GaAlAs2Sb4 in Cm, No. 8; GGA-PBEsol (remark: without LO-TO splitting); top optical phonon 247 cm⁻¹